{"formula": "(010)-oriented TlCNS surface", "sg": "Pbcm", "case": "thickness t = 16.7 Å", "xc": "TM", "ionization energy [eV]": 5.65}
{"formula": "(100)-oriented Na2CdSnS4 surface", "sg": "I-4", "case": "thickness t = 9.7 Å", "xc": "GGA-PBEsol", "ionization energy [eV]": 5.68}